First-principles data

When Ba2LaPd4Sn3 [C222, no. 21] is calculated with r2SCAN+SOC, the DOS within ~0.4 eV of EF is 0.585 states/eV per atom.
When a neutral C vacancy (next to 4 Ta and 2 Zr) in ZrTa3C4 [I4/mmm, no. 139] (32-atom cell) is calculated with r²SCAN, the DOS within ~0.4 eV of EF is 0.298 states/eV per atom.
We ran r2SCAN+SOC on a Cd dopant on an In site (site 2 of 2) in Ti12AgIn3 [P4/mmm, no. 123] (1 in 6) and found that its DOS within ~0.4 eV of EF is 1.257 states/eV per atom.
When a Nb dopant on a Zr site in Zr2Pd9Ge [P4/mmm, no. 123] (1 in 4) is calculated with r2SCAN+rVV10+SOC (remark: doubtful: the average over energy may be far from the value at the Fermi level itself, and can even change the other way), the DOS within ~0.4 eV of EF is 0.334 states/eV per atom.
When Zn substituting for Cu (site 2 of 4) in Ag3Cu4 [I4mm] (25% Zn) is calculated with mBEEF, the DOS within ~0.4 eV of EF is 0.285 states/eV per atom.
When an In dopant on a Mg site in MgZr3Ti2 [P4/mmm, no. 123] (1 in 4) is calculated with r2SCAN+rVV10, the DOS within ~0.4 eV of EF is 1.050 states/eV per atom.
We ran SG4 on Sn3Ge3Si [Cm] and found that its DOS within ~0.4 eV of EF is 0.084 states/eV per atom.
When ScTi4Rh5 [P4/mmm, no. 123] is calculated with GGA-PBEsol, the DOS within ~0.4 eV of EF is 1.054 states/eV per atom.
When a neutral native Rb interstitial in RbNaHgF6 [P312, no. 149] (27-atom cell) is calculated with HSE06 (remark: doubtful: the average over energy may be far from the value at the Fermi level itself, and can even change the other way), the DOS within ~0.4 eV of EF is 0.465 states/eV per atom.
We ran OFR2 on ordered Nb2CSi0.5Ge0.5 [P-6m2, no. 187] and found that its DOS within ~0.4 eV of EF is 0.390 states/eV per atom.
When a neutral Mo vacancy (site 4 of 4) in TaMo7 [P4/mmm, no. 123] (32-atom cell) is calculated with HSE06, the DOS within ~0.4 eV of EF is 0.450 states/eV per atom.
When a neutral Sc vacancy in ScAu4 [C2/m, no. 12] (30-atom cell) is calculated with HSE06 (remark: doubtful: the average over energy may be far from the value at the Fermi level itself, and can even change the other way), the DOS within ~0.4 eV of EF is 0.285 states/eV per atom.